PbSb2O6-type calcium metaantimonate (P-31m, #162) by r2SCAN+rVV10 -> net magnetization 0.0 μB per atom
Zr4Ga5 (I4/mmm) by r²SCAN -> mass density 6.99 g/cm³, energy above the convex hull of competing phases 159 meV atom⁻¹, cohesion energy 4.65 eV/atom, total density of states (TDOS) at E<sub>F</sub> 0.53 per eV per atom
Rb<sub>3</sub>CuTe<sub>2</sub> (21-31) (R-3c, #167) by r2SCAN+rVV10 -> surface energy per unit area 0.3 J m-2
Rb<sub>2</sub>AgLuF<sub>6</sub> (I4/m, #87) by r²SCAN -> optical dielectric constant calculated with r2SCAN 2.23